Calculated properties

compound	space group	system	method	remark	result
δ-Ni₂Al₃	-	species: O2	r2SCAN	-	energy released on O₂ uptake 10.43 eV per molecule; O₂ uptake by weight in the first reaction step 4.0 %
ErPd2Pb	Fm-3m	-	r2SCAN	the crystal is unstable	energy released on O₂ uptake 11.20 eV per molecule
Ag1 Au1 Se3	#11	-	r²SCAN+rVV10	the crystal is unstable	energy released on O₂ uptake 2.76 eV per molecule
cadmium phosphorus triselenide (Cd₂P₂Se₆)	#163	-	r²SCAN+rVV10	-	energy released on O₂ uptake 5.74 eV per molecule; O₂ uptake by weight in the first reaction step 12.6 %
half-Heusler lithium zinc nitride	-	-	r2SCAN	-	energy released on O₂ uptake 7.42 eV per molecule; O₂ uptake by weight in the first reaction step 9.3 %
Au1 Er1 Pt2	#123	-	r2SCAN	the crystal is unstable	energy released on O₂ uptake 9.48 eV per molecule
Ag1 As1 Cd1	#62	-	r2SCAN	the crystal is unstable	energy released on O₂ uptake 5.01 eV per molecule
selenium monosulfide (Se₄S₄)	#13	-	r²SCAN+rVV10	the crystal is unstable	energy released on O₂ uptake 3.25 eV per molecule
Al2 As7 La6	#148	species: O2	r2SCAN	-	energy released on O₂ uptake 11.03 eV per molecule; O₂ uptake by weight in the first reaction step 1.7 %
As2 K1 Te1	#15	-	r²SCAN+rVV10	-	energy released on O₂ uptake 4.91 eV per molecule; O₂ uptake by weight in the first reaction step 3.4 %
chalcopyrite CuGaSe2	I-42d	-	r²SCAN+rVV10	-	energy released on O₂ uptake 4.76 eV per molecule; O₂ uptake by weight in the first reaction step 4.1 %
Cs1 Te3 Y1 Zn1	#63	-	r2SCAN	-	energy released on O₂ uptake 7.28 eV per molecule; O₂ uptake by weight in the first reaction step 2.4 %
sulvanite-type copper tantalum selenide	-	-	r2SCAN	-	energy released on O₂ uptake 5.75 eV per molecule; O₂ uptake by weight in the first reaction step 5.8 %
K2 Po1 Te2	#64	-	r²SCAN+rVV10	-	energy released on O₂ uptake 3.86 eV per molecule; O₂ uptake by weight in the first reaction step 4.4 %
Cs1 Cu1 Se1	#63	-	r2SCAN	the crystal is unstable	energy released on O₂ uptake 3.80 eV per molecule
Bi3 Cs1 Te6 Tl2	#164	-	r²SCAN+rVV10	-	energy released on O₂ uptake 3.80 eV per molecule; O₂ uptake by weight in the first reaction step 0.8 %